monoclinic HfBi2FeO6 in P21/c, No. 14, (0 1 0) surface plane, 12.0 Å thick layer by TM → magnetic moment 0.40 Bohr magnetons per atom
monoclinic VK2Br6 in C2/m, No. 12 by LDA → magnetic moment 0.11 Bohr magnetons per atom
PdNiP, (100) film, about 14 Å thick (on the ordered crystal's own axes), with Mn for the outermost Ni by HSE06 → magnetic moment 0.28 Bohr magnetons per atom
CoPtNi2 in I4/mmm by PBEsol+SOC → magnetic moment 0.83 Bohr magnetons per atom
B2 RhSm by BEEF-vdW → magnetic moment 2.77 Bohr magnetons per atom
tetragonal Al2Co3Si in P4/mmm, No. 123, (1 1 0) surface plane, 5.9 Å thick layer by r2SCAN → magnetic moment 0.25 Bohr magnetons per atom
tetragonal Cu8Fe in I4/mmm, No. 139, (0 0 1) surface plane, 7.1 Å thick layer by HSE06 (remark: not the ground state) → magnetic moment 0.37 Bohr magnetons per atom
tetragonal Al5Co4Fe in P4/mmm, No. 123, (1 1 0) surface plane, 4.0 Å thick layer by PBEsol+SOC → magnetic moment 0.36 Bohr magnetons per atom